DFT results

1. monoclinic Sc1 Se4 Te1 (#12): r²SCAN+rVV10 elastic stiffness C11 41.0 GPa, elastic stiffness C12 21.3 GPa, elastic stiffness C13 25.8 GPa, elastic stiffness C22 72.4 GPa, elastic stiffness C23 26.9 GPa, elastic stiffness C33 87.0 GPa